First-principles data

Cu₃AlP₂ [No. 132] was studied in r2SCAN+rVV10, where its mass per unit volume equals 5.48 g/cc, its energy relative to the most stable decomposition products equals 117 meV per atom and its atomization energy per atom equals 4.06 eV atom⁻¹.

NaCa₂Nb₄S₁₄ [No. 2] (no spin) was studied in r²SCAN, where its mass per unit volume equals 3.24 g/cc, its atomization energy per atom equals 4.62 eV atom⁻¹ and its density of states at the Fermi level equals 0.546 per eV per atom.

Within r²SCAN, Ca₃Ru [No. 65] is found to have a mass per unit volume of 2.51 g/cc, an energy relative to the most stable decomposition products of 124 meV per atom, an atomization energy per atom of 3.01 eV atom⁻¹ and a density of states at the Fermi level of 0.85 per eV per atom.

CuIn₃Te₅ [No. 9] was studied in r2SCAN+rVV10, where its mass per unit volume equals 5.80 g/cc, its energy relative to the most stable decomposition products equals 17 meV per atom and its atomization energy per atom equals 3.10 eV atom⁻¹. When CuIn3Te5 (sphalerite, F-43m) is measured, the density is 5.94 g/cm³ (experimental, not X-ray).